Within DD-PBE0 on HSE06 geometries, vanadium replacing Hf in hafnon (HfSiO<sub>4</sub>) (charge -1, spin 1, about Cs symmetry, nucleus: O with 1 Si at 1.62 Å, 1 V at 2.10 Å and 1 Hf at 2.22 Å, 2.1 Å from the atom with the most spin, mean of 2 alike) (remark: the sign means little, as η is near 1) is found to have a quadrupole coupling eQVzz/h of ¹⁷O of 3.40 MHz.
Within r2SCAN+rVV10, sphalerite-type GaN with Mg and Ge occupying 12.5% and 12.5% of the cation sublattice, respectively (fully relaxed Ga<sub>36</sub>Mg<sub>6</sub>Ge<sub>6</sub>N<sub>48</sub> supercell, one special quasi-random structure) is found to have a volume per cation site of 22.84 Å³.